First-principles data

BeZnS2 (P-4m2, No. 115), (112) surface; r2SCAN+rVV10; E_surf 0.73 J/m²
Ni10Ge2SbO16 (R-3m, No. 166), (10-17) surface; r2SCAN meta-GGA; E_surf 0.98 J/m²
trifluorosulfonium tetrafluoroborate ((SF3)(BF4)) (R3, No. 146), (11-26) surface; r2SCAN+rVV10; E_surf 0.20 J/m²
MgTe (Fm-3m), (110) surface; r2SCAN+rVV10; E_surf 0.55 J/m²
SnScP2 (R-3m, No. 166), (0001) surface; r2SCAN meta-GGA; E_surf 0.39 J/m²
BaSrPH (P21/c), (110) surface; r2SCAN+rVV10; E_surf 0.65 J/m²
CuTi3 (Pm-3n, No. 223), (211) surface; DFT (PBEsol); E_surf 2.21 J/m²
SnPtO4 (P2/c, No. 13), (120) surface; r2SCAN meta-GGA; E_surf 1.69 J/m²
ZnMgTe2 (Pna2_1, No. 33), (010) surface; r2SCAN meta-GGA; E_surf 0.30 J/m²
MgAl2SiP4 (Pmn21), (110) surface; r2SCAN+rVV10; E_surf 0.97 J/m²
Ti4C3 (Cmmm, No. 65), (201) surface; r2SCAN meta-GGA; E_surf 1.84 J/m²
LuAP (LuAlO3) (P6_3/mmc, No. 194), (21-30) surface; r2SCAN meta-GGA; E_surf 1.26 J/m²